DFT results

With r²SCAN+rVV10, we obtain for monoclinic La₅Pt₂O₁₂ (space group C2/m) a K_0 of 141 GPa. Calculations on Zr₂InN MAX phase with LDA yield a K_0 of 154 GPa. Calculations on trigonal U₂C₂Se (space group P-3m1) with r²SCAN+rVV10 yield a K_0 of 127 GPa. With r2SCAN, we obtain for tetragonal LiDy₂Pd₅ (space group I4/mmm) a K_0 of 120 GPa. With r2SCAN, we obtain for tetragonal CdIn₂SiN₄ (space group I-42m) a K_0 of 162 GPa. With r2SCAN, we obtain for monoclinic Zn₅In₂S₈ (space group C2) a K_0 of 56 GPa. Calculations on tetragonal LaPt₃As (space group P4/nmm) with r2SCAN yield a K_0 of 153 GPa. Calculations on monoclinic Sr₃Ga₂P₄ (space group C2/c) with r2SCAN yield a K_0 of 54 GPa. Calculations on monoclinic MnPdTe₄ (space group C2/m) with r2SCAN yield a K_0 of 37 GPa. Calculations on monoclinic Mn₄Fe₃Al (space group Cm) with r2SCAN yield a K_0 of 113 GPa. Calculations on tetragonal La₂MgCu₂ (space group P4/mbm) with r2SCAN yield a K_0 of 52 GPa. With r2SCAN, we obtain for Ce2(CN2)N2 (space group P-3m1) a K_0 of 122 GPa. With r2SCAN, we obtain for rhombohedral Bi₁₆Sc₁₅MoO₄₈ (space group R3) a K_0 of 87 GPa. With r²SCAN+rVV10, we obtain for pyrochlore calcium pyrotantalate a K_0 of 166 GPa. With r2SCAN, we obtain for NbMn3Pd12 (space group P4/mmm) a K_0 of 167 GPa. With r2SCAN, we obtain for tetragonal Ta₁₁Pt₄ (space group P4₂/mnm) a K_0 of 243 GPa. Calculations on monoclinic Cd₂Zn₂TeSe₃ (space group C2) with r²SCAN+rVV10 yield a K_0 of 57 GPa. Calculations on tetragonal CaSiP₂ (space group P4₁2₁2) with r2SCAN yield a K_0 of 65 GPa. Calculations on tetragonal GeSiS₄ (space group I-4) with r2SCAN yield a K_0 of 27 GPa. Calculations on 1T-TiSeS (space group P3m1) with r²SCAN+D4 yield a K_0 of 36 GPa. Calculations on tetragonal BaHfN₂ (space group P4/nmm) with PBEsol yield a K_0 of 114 GPa. Calculations on orthorhombic ZrGaGe (space group Cmcm) with r2SCAN yield a K_0 of 112 GPa. With r2SCAN, we obtain for monoclinic CaLaCrMoO₆ (space group Pc) a K_0 of 186 GPa. With r²SCAN+rVV10, we obtain for orthorhombic CsPr₂Ag₃Te₅ (space group Cmcm) a K_0 of 36 GPa. Calculations on monoclinic Ti₅VC₅ (space group C2/m) with r2SCAN yield a K_0 of 236 GPa. With r²SCAN+rVV10, we obtain for monoclinic HfSi₂O₆ (space group C2/c) a K_0 of 106 GPa. Calculations on monoclinic KLiSi₂O₅ (space group P2₁) with r²SCAN+rVV10 yield a K_0 of 47 GPa. Calculations on cubic Fe₅Co₃ (space group Im-3m) with r2SCAN yield a K_0 of 207 GPa. Calculations on NdNi2In (space group Pmma) with r2SCAN yield a K_0 of 91 GPa. Calculations on Ruddlesden–Popper Sr₃Ti₂O₇ (space group I4/mmm) with r²SCAN+rVV10 yield a K_0 of 159 GPa. Calculations on hexagonal Pt₃In₂ (space group P6₃/mmc) with r²SCAN+rVV10 yield a K_0 of 153 GPa. With r²SCAN+rVV10, we obtain for tetragonal RbCuMnSe₂ (space group I-4m2) a K_0 of 36 GPa.